At the GGA-PBEsol level, monoclinic Ni₂V₂O₇ [C2/c, #15] (lattice parameters set to Zn₂V₂O₇ values) (remark: doubtful: the gap is so narrow that the bands may be inverted) shows an electron effective mass m* of 2.57 m0.
At the r2SCAN meta-GGA level, YAuSnS3 [Cmcm] (-0.75% biaxial strain in the (001) plane) shows a longest center-to-vertex distance in the Au coordination polyhedron of 2.334 Å and a perpendicular strain ε⊥ along the (001) normal of 0.292 %.
According to GGA-PBEsol, hexagonal YSiGe [P6̄m2, #187] (ordered, space group P6̄m2, 100% unlike pairs) has a DOS within ~0.4 eV of EF of 0.542 states/eV per atom, a max. Γ phonon freq. (computed cell) of 304.3 cm^-1 and an E − E(P6/mmm ordering) of 5.510 meV atom⁻¹.
According to GGA-PBEsol, tetragonal MnNi₅Ga₄ [P4/mmm, #123] has a DOS within ~0.2 eV of EF of 0.526 states/eV per atom, a degree of spin polarisation around EF of -8.00 % and a maximum atom-resolved spin moment of 3.281 μB.